| Formula | Symmetry | Method | Result |
|---|---|---|---|
| Hg3TeO6 | Ia-3, cubic | r²SCAN | mean Bader basin volume (Hg) 21.7 Å³; mean Bader basin volume (Te) 8.7 Å³; mean Bader basin volume (O) 13.8 Å³ |
| La3Ir3Si2 | Pnma | r²SCAN | mean Bader basin volume (La) 21.8 Å³; mean Bader basin volume (Ir) 26.7 Å³; mean Bader basin volume (Si) 14.0 Å³ |
| Ba3Rh2Ga4 | C2/m, monoclinic | r²SCAN | mean Bader basin volume (Ba) 28.5 Å³; mean Bader basin volume (Rh) 24.9 Å³; mean Bader basin volume (Ga) 25.3 Å³ |
| Cs2NaLi3As2 | Pm, monoclinic | r²SCAN+rVV10 | mean Bader basin volume (Cs) 43.4 Å³; mean Bader basin volume (Na) 10.6 Å³; mean Bader basin volume (Li) 4.3 Å³; mean Bader basin volume (As) 57.1 Å³ |